First-principles data

HSE06 predicts that an O-O dimer formed by self-trapped holes (peroxide, defect charge +2) in an amorphous oxide with cation ratio In:Ga:Zn = 4:1:1 (on atoms within a few Å of an O site at the VBM, initially bonded to Zn (1.98 Å), In (2.05 Å) and In (2.13 Å)) (remark: a learned potential made the glass; not checked against measurements, and a related check on crystals missed; one site in one model) has a transition level below conduction band (+2/0) of 1.22 eV and a transition level above valence band (+2/0) of 1.01 eV.
r2SCAN predicts that O-site vacancy in amorphous quaternary In–Ga–Zn–O, In:Ga:Zn = 3:2:1 (sample #4, 174 atoms) (remark: a learned potential made the glass; not checked against measurements; the RPA puts such levels lower in energy) has a transition level below conduction band (+2/0, between each charge's most stable site) of -0.59 eV.
HSE06 (relaxed in HSE06) predicts that interstitial oxygen in amorphous indium gallium zinc oxide (In:Ga:Zn = 1:4:1) (at a site where it rests at charge 0 as a peroxide ion, with O bonded to Ga at 1.91 Å, Zn at 1.94 Å, and O bonded to Ga at 1.86 Å, In at 2.26 Å) (remark: a learned potential made the glass; not checked against measurements, and a related check on crystals missed; one site in one model) has a transition level below conduction band (-1/-2) of 1.77 eV and a transition level above valence band (-1/-2) of 1.25 eV.
HISS gives interstitial O in amorphous In-Zn oxide (In:Zn = 1:3) (at a site where it rests at charge 0 as a peroxide ion, with O bonded to Zn at 1.94 Å, In at 2.17 Å, and O bonded to Zn at 1.98 Å, In at 2.24 Å, In at 2.63 Å) (remark: a learned potential made the glass; not checked against measurements, and a related check on crystals missed; one site in one model; includes a lasting rearrangement of the glass) a transition level below conduction band (0/-2) of 1.10 eV and a transition level above valence band (0/-2) of 1.92 eV.
HSE06 (relaxed in HSE06) gives interstitial O in amorphous In-Ga-Zn oxide (In:Ga:Zn = 2:3:1) (at a site where it rests at charge 0 as a peroxide ion, with O bonded to Ga at 1.91 Å, In at 2.13 Å, and O bonded to Zn at 2.05 Å, In at 2.25 Å, In at 2.62 Å) (remark: a learned potential made the glass; not checked against measurements, and a related check on crystals missed; one site in one model) a transition level below conduction band (0/-1) of 0.76 eV, a transition level below conduction band (-1/-2) of 1.40 eV, a transition level above valence band (0/-2) of 1.49 eV, a transition level above valence band (0/-1) of 1.81 eV and a transition level above valence band (-1/-2) of 1.17 eV.
HISS predicts that oxygen interstitial (O_i) in a-InGaZnO4 quenched at a rate of 270 K/ps (at a site where it rests at charge 0 as a peroxide ion, with O bonded to In at 2.16 Å, In at 2.19 Å, Zn at 2.37 Å, and O bonded to Zn at 1.96 Å, Zn at 2.06 Å) (remark: a learned potential made the glass; not checked against measurements, and a related check on crystals missed; a single hole may be bound too weakly; one site in one model; a lower form of another sort isn't counted) has a transition level below conduction band (0/-1) of 0.59 eV, a transition level below conduction band (-1/-2) of 1.83 eV, a transition level above valence band (0/-1) of 2.83 eV and a transition level above valence band (-1/-2) of 1.59 eV.
HSE06 gives interstitial O in amorphous In-Ga oxide (In:Ga = 1:2) (at a site where it rests at charge 0 as a peroxide ion, with O bonded to Ga at 1.90 Å, Ga at 2.05 Å, and O bonded to Ga at 1.97 Å, Ga at 2.01 Å) (remark: a learned potential made the glass; not checked against measurements, and a related check on crystals missed; a single hole may be bound too weakly; one site in one model) a transition level below conduction band (-1/-2) of 1.85 eV and a transition level above valence band (-1/-2) of 1.20 eV.
HSE06 gives O-site vacancy in amorphous quaternary In–Ga–Zn–O, In:Ga:Zn = 2:1:1 (sample #6, 171 atoms) (remark: a learned potential made the glass; not checked against measurements; the RPA puts such levels lower in energy) a transition level below conduction band (+2/0, between each charge's most stable site) of -0.36 eV.